Simulation summary

Calculations on calcium substituting for aluminum complexed with hafnium substituting for aluminum in α-alumina in R-3c (charge +1, spin 1/2, about C1 symmetry, nucleus: O with 3 Al at 1.86 to 1.94 Å, 1 O at 2.12 Å and 1 Ca at 2.13 Å, 2.12 Å from the atom with the most spin) with r2SCAN on HSE06 geometries (remark: in a test radical the isotropic part was over 25% off the all-electron value) yield an isotropic part of the ¹⁷O hyperfine tensor of -86.1 MHz and an A<sub>dip</sub>(¹⁷O) (A∥ = A<sub>iso</sub> + 2A_dip) of -68.8 MHz.

Calculations on lutetium substituting for hafnium complexed with sulfur substituting for oxygen in monoclinic hafnium oxide (charge +3, at a 3-fold site of O, C1 symmetry, local vibrational mode: the 2nd highest of 2, mainly a stretch of O-S) with DFT (r2SCAN) (remark: its lab check passed, but had no case like this; may lie within the host's longitudinal optical band) yield a harmonic vibrational frequency of 850 cm⁻¹ and an ω<sub>harm</sub> (³²S → ³⁴S at the defect S atom) of 843 cm⁻¹.

Calculations on the band of the antisymmetric deformation of CH3 bonded to C (one mode per cell) at the reacting site before the step Et* → CH2=CH2* + H* (earlier: Et is adsorbed alone) on clean Mo(110) surface (1.1 nm² cell) with DFT (PBEsol) (remark: not checked against measurements) yield an IR intensity per cell with the field normal to the surface of 0.0 km/mol.

With DFT (PBEsol), we obtain for Sc/Mo co-substituted Pca2₁ ZrO<sub>2</sub> (Sc on 12.5% of cation sites, Mo on 6.25% of cation sites) (stress-free, one quasi-random Zr26Sc4Mo2O64 cell, uniform polarization reversal with the polar and spacer layers swapping roles) (remark: the same calculation in r2SCAN+rVV10 missed its lab check; another path to the same state is lower; real films switch at far lower fields) an E<sub>c</sub> (intrinsic, max. path slope, forward) of 10.2 MV/cm and an intrinsic E<sub>c</sub> from the steepest slope of the path (backward) of 11.1 MV/cm.

Calculations on the reaction SiH2Cl2(g) → SiH2Cl* + Cl* (dissociative adsorption; SiH2Cl goes to the Ga atom and Cl to the N atom) at two top atoms that face each other across a trough (bare Ga and bare N) on clean GaN(10-10) (1.32 nm² cell) with transition-state theory on ωB97M-V//r2SCAN+rVV10 (remark: r2SCAN+rVV10 missed its lab check on barriers; a lower path may exist) yield a log10 r (r in s⁻¹ per free site), from the gas phase at 1 Torr and 700 °C of -11.4, a log10 r (r in s⁻¹ per free site), from the gas phase at 1 Torr and 900 °C of -9.1, a log10 r (r in s⁻¹ per free site), from the gas phase at 1 Torr and 1100 °C of -7.5, a log10(k/s⁻¹) from the adsorbed state at 700 °C of -4.2, a log10(k/s⁻¹) from the adsorbed state at 900 °C of -1.4 and a log10(k/s⁻¹) from the adsorbed state at 1100 °C of 0.6.

Calculations on the first intermediate in the aqueous cleavage of the Zr-O bond of ZrF3-OSi(OH)3 (a cluster model of a silicate of Zr) by HCl (3 further explicit waters, etchant at 1 mol/L, its parts already together, a path on which the metal first binds the new group; at this point: with the bond whole and a new group other than water on the metal) with B3LYP-D4/C-PCM yield a distance between the central Zr and the leaving O of 2.015 Å, a length of the new Zr-Cl bond of 2.545 Å and a bond angle between the newly attached and departing groups of 167 °.

Calculations on palladium substituting for tin in rutile tin dioxide in P4<sub>2</sub>/mnm (charge +1, spin 1/2, about C2v symmetry, nucleus: Sn with 6 O at 2.05 to 2.10 Å, 5.49 Å from the atom with the most spin, mean of 2 alike) with hybrid DFT (HSE06) (remark: the isotropic part lacks core polarization) yield an a<sub>iso</sub>(¹¹⁹Sn) of 8.29 MHz and an anisotropic ¹¹⁹Sn hyperfine coupling constant b (A∥ = a + 2b) of 0.56 MHz.

Calculations on Ru migration by the vacancy mechanism in NiSi2 in Fm-3m (on Ni's site, paired with a vacancy of Ni) with DFT (r2SCAN) yield a Bader charge on Ru in the most stable configuration of -1.33 e, a magnetic moment of the ruthenium atom in the minimum-energy configuration of 0 μ_B, a defect-induced volume change upon relaxation, lowest-energy state of -2.3 Å3 and a nearest ruthenium-silicon separation in the lowest-energy state of 2.40 Å.

With hybrid DFT (HSE06), we obtain for an O vacancy with added N near the interface of amorphous Al2O3 on ZnO(11-20) (0.5 Å into the ZnO from interface 1) (remark: one site in one model; this method missed its lab check) a Fermi-contact term A<sub>iso</sub> for N-14, atom of highest spin density, q = +3 of 18.1 MHz.

Calculations on the reaction Si-O + HCl → Si-Cl + H-O of one molecule with one Si-O bond in amorphous SiO<sub>2</sub> (densified) (at one 1.64 Å bond picked for a low transition state, with the attacked Si bonded to 4 O, and the leaving O to 2 Si at an angle of 133° to the bond) with PBE0-D3(BJ) on r2SCAN+rVV10 geometries (remark: the glass is a bond-switching model; a higher saddle may lie on the way) yield a calculated supercell bandgap at the Γ point in the transition state of 6.99 eV.

Calculations on a PtSSe/ZrS<sub>2</sub> stack with the upper layer slid 5/6 of the long diagonal away from AbC CbA stacking, PtSSe uppermost in S-Pt-Se order from the bottom (sites lettered from the bottom, anions in capitals, strained to a common lattice, AbC AcB is at 1/3) with r2SCAN+rVV10 (remark: not checked against measurements) yield a total energy relative to the AbC AcB stacking of 53.65 meV per unit cell, an interlayer spacing d (between the facing atomic planes) of 3.337 Å and a potential step ΔV (upper minus lower vacuum) of 771.9 mV.

With harmonic transition-state theory on optB88-vdW//rev-vdW-DF2, we obtain for loss of the acetylacetonate ligand from Al(acac)(CH<sub>3</sub>)<sub>2</sub>* giving Al(CH<sub>3</sub>)<sub>2</sub>* + acac* on Co(0001) (acac: acetylacetonate) (remark: the same calculation in rev-vdW-DF2 missed its lab check on barriers; a lower path, on which other bonds change too, may exist; only an estimate, as no saddle converged; further bonds break past the saddle) a base-10 logarithm of the forward reaction rate constant in s⁻¹ at 200 °C of -2.4, a base-10 logarithm of the forward reaction rate constant in s⁻¹ at 300 °C of 0.3, a base-10 logarithm of the forward reaction rate constant in s⁻¹ at 400 °C of 2.1, a log10 of the backward rate constant in site⁻¹ s⁻¹ at 300 °C and unit coverages of 6.3 and a log10 of the reactive uptake coefficient per gas-surface collision at T = 300 °C of -8.6.

Calculations on yttrium substituting for aluminum complexed with zirconium substituting for aluminum in wurtzite aluminum nitride (charge -1, spin 1, about Cs symmetry) with hybrid DFT (HSE06) (remark: sensitive to the k-mesh) yield a net unpaired spin on all aluminum atoms combined of 0.30 electrons, a net unpaired spin on all nitrogen atoms combined of 0.45 electrons, a net unpaired spin on all yttrium atoms combined of 0.34 electrons and a net unpaired spin on all zirconium atoms combined of 0.91 electrons.

Calculations on the reaction Hf(CH3)Cp2* → Hf(CH3)(Cp)* + (Cp)* on Hf/N-terminated HfN(100) with r2SCAN+rVV10//rev-vdW-DF2 (remark: this method puts whole depositions too far uphill) yield a Δ<sub>r</sub>E for separately adsorbed species of -0.85 eV.

Calculations on gaseous W(PH2)Br4 with ωB97M-V//ωB97X-D3(BJ) yield a ground-state spin multiplicity of 2.

With HISS, we obtain for self-trapped holes (a peroxide at charge +2) in amorphous In-Ga-Zn oxide (In:Ga:Zn = 1:1:2) (on atoms within a few Å of an O site at the top of the valence band, originally bonded to Zn at 1.95 Å, Zn at 2.02 Å, In at 2.12 Å, In at 2.35 Å) (remark: a learned potential made the glass; not checked against measurements, and a related check on crystals missed; one site in one model) a (+2/0) level's depth below the conduction band minimum of 2.08 eV and a (+2/0) level relative to the valence band maximum of 1.43 eV.

With DFT (r2SCAN), we obtain for Pt at the fcc Cu Σ5 (310)[001] symmetric tilt GB (one solute atom per 0.81 nm²) (remark: only its sign was checked against measurements) a change in ideal work of separation per segregant atom, Rice-Wang thermodynamic model, segregant remaining at its as-fractured site (negative if embrittling) of 0.49 eV and a change in the Griffith work of interfacial separation due to the solute (solute left at the site where cleavage finds it) of 0.10 J/m^2.

Calculations on InGaZnO<sub>4</sub> (R3m) doped with fluorine to 4.9×10²⁰ atoms/cm³ (1% of the oxygen sites) (crystal with Ga and Zn in separate layers, periodic array of neutral dopants, site beside 1 Ga and 3 Zn, at the undoped r2SCAN lattice, site symmetry 3m, no spin-orbit coupling) with LAK on r2SCAN geometries (remark: the same calculation in HSE06 missed its lab check; another form is close in energy, and other methods may prefer it) yield a calculated dopant-induced band-gap change ΔE<sub>g</sub> between host-derived band edges of -0.003 eV.

With DFT (r2SCAN), we obtain for phosphorus substituting for germanium complexed with interstitial oxygen in zinc-blende Si<sub>0.5</sub>Ge<sub>0.5</sub> in F-43m (an ordered alloy, charge -1, C2v symmetry, local vibrational mode: the 6th highest of 8, in a phonon gap) (remark: its lab check passed, but had no case like this) a ν<sub>harm</sub>(¹⁸O) − ν<sub>harm</sub>(¹⁶O) for isotopic substitution of the defect O of -3.3 cm⁻¹.

Calculations on an O atom (bonded to 3 In at 2.09 to 2.10 Å) in amorphous ternary oxide containing indium and gallium in a mole ratio of 3 to 1 (defect-free, quenched sample 7) with LAK on r2SCAN geometries (remark: such values missed their lab check; a learned potential made the glass) yield a NQCC C_Q for ¹⁷O of 3.32 MHz.

With r2SCAN with a full core hole, we obtain for an O atom (neighbours Ga at 1.89 Å (which has 4 O), Ga at 1.90 Å (5 O), Zn at 2.01 Å (4 O), Zn at 2.45 Å (5 O)) in amorphous ternary oxide containing gallium and zinc in a mole ratio of 1 to 2 (defect-free, quenched sample 1, 1 eV broadening, energy scale calibrated to ZnO's measured peak) (remark: such values missed their lab check; a learned potential made the glass) a leading-edge position of the O K-edge XAS at σ<sub>abs</sub> = 0.25 Mb of 532.45 eV, an E<sub>centroid</sub> (O K-edge XAS, 528–548 eV) of 538.71 eV, a position of the 1st of 4 absorption peaks at the O K edge of 534.3 eV, an energy of the 2nd of 4 maxima in the oxygen K-edge X-ray absorption spectrum of 538.4 eV, an O K-edge XANES peak position (peak 3 of 4) of 540.8 eV and a 4th peak energy in O K-XANES (of 4 peaks) of 545.3 eV.

Calculations on F at the (20-21)[1-210] symmetric tilt grain boundary in hcp Ru (substituting for Ru, 4.18 solute atoms per nm²) with LAK + Landauer transport (remark: the same calculation in r2SCAN missed its lab check on pure metals' clean boundaries; the solute changed the boundary's structure; may not be converged) yield an impurity-induced excess boundary resistance (resistance × area) of 0.273 fΩ m², an area-specific resistance of 0.740 fΩ m², a mean electron reflectance of 52.7 % and an areal Landauer conductance of 0.7120 ×10¹⁵ S/m².

Calculations on an O atom (bonded to 2 Ga and 1 Zn; 3.25 Å from the defect) at interstitial H (charge +1; as a hydroxyl; nearest metals Ga at 2.5 Å, Ga at 2.6 Å, Ga at 2.6 Å, Ga at 2.7 Å and Ga at 3.3 Å) in amorphous ternary oxide containing gallium and zinc in a mole ratio of 5 to 1 with LAK on r2SCAN geometries (remark: such values missed their lab check; a learned potential made the glass; includes a lasting rearrangement of the glass) yield a NQCC C_Q for ¹⁷O of 5.83 MHz.

With HSE06 (partly with r2SCAN force constants) + T-matrix and Boltzmann transport, we obtain for interstitial Fe in wurtzite ZnO in P63mc (charge +2, 4 unpaired electrons, no free-carrier scattering, averaged over directions) (remark: the same calculation in r2SCAN missed its lab check on dopants that give free carriers; the defect's scattering is probably a little low; leaves out scattering by the defect's spin or reorientation) a critical defect concentration for a 10% drop in κ<sub>L</sub> at 300 K of 7.4e+18 cm⁻³ and a critical defect concentration for a 50% drop in κ<sub>L</sub> at 300 K of 1.2e+20 cm⁻³.

Calculations on a free-standing (001) slab, 1.17 nm thick, of TaAs (tantalum arsenide) in I4<sub>1</sub>md (8 atomic layers, unlike faces with the top one Ta-terminated, with 8.4 O atoms/nm² adsorbed in an ordered layer on the top face, 300 K, current along the less conductive in-plane <100> axis, by projection on atomic spheres) with DFT (r2SCAN) yield a relative contribution of atomic layer 6 from the top (arsenic) to the ballistic conductance of 2.1 %, a relative contribution of atomic layer 7 from the top (tantalum) to the ballistic conductance of 10.0 % and a relative contribution of atomic layer 8 from the top (arsenic) to the ballistic conductance of 12.5 %.

Calculations on an N atom (in C2H6N; bonded to 2 C, and to Ge of the surface) of the adsorbed product of the step Zr(NMe2)4 → Zr(NMe2)3* + NMe2* on bare Ge(100), with buckled dimers (p(2×2)) (coverage 0.78 per nm²) with r2SCAN+rVV10 (remark: the product may have lower forms) yield a nitrogen–carbon bond length of 1.45 Å, a N–Ge(surf) bond length of 1.88 Å and a height above the topmost non-hydrogen atom of the adsorbate-free surface of 1.3 Å.

Calculations on an O atom (bonded to 1 In, 1 Ga and 1 Zn; 3.81 Å from the defect) at an O vacancy (charge 0; the missing O was bonded to 3 In and 1 Zn; nearest metals In at 2.0 Å, Zn at 2.4 Å, In at 2.5 Å, In at 2.5 Å and In at 3.0 Å) in amorphous indium gallium zinc oxide with an atomic ratio of In:Ga:Zn = 1:3:6 with LAK on r2SCAN geometries (remark: such values missed their lab check; a learned potential made the glass; it may ionize in a larger cell) yield a NQCC C_Q for ¹⁷O of 4.14 MHz.

Calculations on cadmium diffusion by exchange with a vacancy in NbN (niobium nitride) in P-6m2 (on Nb's site, paired with a vacancy of Nb, rich limits set by the pure elements or spontaneous vacancies, ignoring other compounds) with optB86b-vdW on r2SCAN geometries (remark: the same calculation in r2SCAN missed its lab check; diffusion in real samples may be far faster) yield an activation energy for diffusion including vacancy formation in the niobium-rich limit of 6.18 eV and an activation energy for diffusion including vacancy formation in the nitrogen-rich limit of 3.51 eV.

With rev-vdW-DF2, we obtain for a heterobilayer of PtSSe over PtS<sub>2</sub>, stacked AbC CaB, with atomic planes S, Pt, Se from the bottom up in the upper layer (sites lettered from the bottom, anions in capitals, strained to a common lattice) (remark: not checked against measurements; sensitive to the choice of valence shells) a ΔE relative to AbC AbC stacking of 147.27 meV per unit cell and an interlayer spacing d (between the facing atomic planes) of 3.598 Å.

Calculations on Pt on Si's site next to S on Si's site in diamond cubic Si in Fd-3m (charge 0, spin 1, about C3v symmetry, nucleus: Pt with 3 Si at 2.32 to 2.33 Å and 1 S at 2.42 Å, part of the defect and with the most spin) with DD-PBE0 on HSE06 geometries (remark: transition-metal guests' couplings missed their lab check; the ground state is unsure; sensitive to the k-mesh; rough, as it's sensitive to the k-mesh; the orbital term is left out, and may be large) yield a ¹⁹⁵Pt dipolar hyperfine constant A<sub>dip</sub> (A<sub>∥</sub> = A<sub>iso</sub> + 2A_dip) of -127 MHz.

Calculations on helium interstitial migration in BN (boron nitride) in F-43m (path: the lowest for long-range travel, charge 0) with hybrid DFT (HSE06) (remark: not checked against measurements) yield a lowest eigenvalue of the saddle-point elastic dipole tensor relative to the orientation-averaged ground state (positive for lattice expansion) of -10.4 eV, a ΔP<sub>2</sub> (ΔP<sub>1</sub> ≤ ΔP<sub>2</sub> ≤ ΔP<sub>3</sub>), principal values of the saddle-point elastic dipole minus the orientation-averaged ground-state dipole, positive = expansive of 10.9 eV and a max. principal value of the migration dipole tensor, transition state minus orientational average of the ground state (> 0 for expansion) of 10.9 eV.

Calculations on Al(N(CH3)2)2(dmap) adsorbed on Al/Cu-terminated η2-CuAl(001) (axes b < c < a) (dmap: 1-dimethylamino-2-propoxide) with rev-vdW-DF2 (remark: this method missed its lab check on binding energies) yield a harmonic Gibbs free energy of adsorption at 10 Pa and 200 °C of -1.51 eV, a harmonic Gibbs free energy of adsorption at 10 Pa and 300 °C of -1.15 eV and a harmonic Gibbs free energy of adsorption at 10 Pa and 400 °C of -0.79 eV.